{"compound": "Ti2Si3C5", "space_group": "I-4m2", "method": "MACE-MPA-0 (machine-learned potential)", "bulk modulus [GPa]": 172}
{"compound": "Co2Cu4AgPt", "space_group": "Pmm2", "method": "MACE-MPA-0 (machine-learned potential)", "bulk modulus [GPa]": 139}
{"compound": "TaPt3S3Se5", "space_group": "P3m1", "method": "r2SCAN+D3(BJ)", "bulk modulus [GPa]": 45}
{"compound": "MnAlPb", "space_group": "P4/nmm", "method": "PET-OMat-S (machine-learned potential)", "bulk modulus [GPa]": 44}
{"compound": "KLiZnTe2", "space_group": "I-4m2", "method": "r2SCAN", "bulk modulus [GPa]": 24}
{"compound": "Rb2NaFeBr6", "space_group": "Fm-3m", "method": "PBEsol", "remark": "not the ground state", "bulk modulus [GPa]": 20}
{"compound": "Zr7AlN2", "space_group": "Fm-3m", "method": "BEEF-vdW", "bulk modulus [GPa]": 138}
{"compound": "Zr2GeAs3", "space_group": "P-4m2", "method": "PET-MAD-S 1.6 (machine-learned potential)", "bulk modulus [GPa]": 96}
{"compound": "B2 MgY", "space_group": "Pm-3m", "measured": "bulk modulus 42 GPa (Voigt average from measured stiffnesses)", "method": "r2SCAN", "bulk modulus [GPa]": 44}
{"compound": "Rb2NaBi", "space_group": "P63/mmc", "method": "LDA", "bulk modulus [GPa]": 16}
{"compound": "Fe6GaCd", "space_group": "P4/mmm", "method": "PBEsol", "remark": "doubtful: the cell is unstable against strain in DFT", "bulk modulus [GPa]": 168}
{"compound": "SrCaPd2In4Si2", "space_group": "C2", "method": "PET-OMAD-S (machine-learned potential)", "bulk modulus [GPa]": 68}